NpFe2Si2 in I4/mmm / r2SCAN meta-GGA / Np 6d partial density of states at the Fermi level per eV per Np atom: 0.26 / Np 5f partial density of states at the Fermi level per eV per Np atom: 0.49 / Fe 3d partial density of states at the Fermi level per eV per Fe atom: 0.56 / Si 3p partial density of states at the Fermi level per eV per Si atom: 0.095
HfTe in P-6m2, no. 187 / r2SCAN meta-GGA / Hf 5d partial density of states at the Fermi level per eV per Hf atom: 0.18 / Te 5s partial density of states at the Fermi level per eV per Te atom: 0.00 / Te 5p partial density of states at the Fermi level per eV per Te atom: 0.002
Ba$_{5}$Si$_{2}$Te in I4/mcm, no. 140 / r2SCAN meta-GGA / Ba 5d partial density of states at the Fermi level per eV per Ba atom: 0.81 / Si 3p partial density of states at the Fermi level per eV per Si atom: 0.18 / Te 5s partial density of states at the Fermi level per eV per Te atom: 0.035 / Te 5p partial density of states at the Fermi level per eV per Te atom: 0.037
Y$_{2}$Pt$_{2}$Zn in Immm, no. 71 / r2SCAN meta-GGA / Y 4d partial density of states at the Fermi level per eV per Y atom: 0.80 / Pt 5d partial density of states at the Fermi level per eV per Pt atom: 0.14 / Zn 3d partial density of states at the Fermi level per eV per Zn atom: 0.009
Ca$_{3}$Pd$_{2}$In$_{3}$ in P-62m, no. 189 / r2SCAN meta-GGA / Ca 3d partial density of states at the Fermi level per eV per Ca atom: 0.33 / Pd 4d partial density of states at the Fermi level per eV per Pd atom: 0.18 / In 5s partial density of states at the Fermi level per eV per In atom: 0.031 / In 5p partial density of states at the Fermi level per eV per In atom: 0.70
Ti$_{3}$VPd in Ima2, no. 46 / r2SCAN meta-GGA / Ti 3d partial density of states at the Fermi level per eV per Ti atom: 0.86 / V 3d partial density of states at the Fermi level per eV per V atom: 0.86 / Pd 4d partial density of states at the Fermi level per eV per Pd atom: 0.12
NbMnFeSn in F-43m / r2SCAN meta-GGA / Nb 4d partial density of states at the Fermi level per eV per Nb atom: 0.36 / Mn 3d partial density of states at the Fermi level per eV per Mn atom: 0.48 / Fe 3d partial density of states at the Fermi level per eV per Fe atom: 0.47 / Sn 5s partial density of states at the Fermi level per eV per Sn atom: 0.008 / Sn 5p partial density of states at the Fermi level per eV per Sn atom: 0.084
PtCuIn$_{4}$ in P4/mmm, no. 123 / r2SCAN meta-GGA / Pt 5d partial density of states at the Fermi level per eV per Pt atom: 0.19 / Cu 3d partial density of states at the Fermi level per eV per Cu atom: 0.082 / In 5s partial density of states at the Fermi level per eV per In atom: 0.073 / In 5p partial density of states at the Fermi level per eV per In atom: 0.34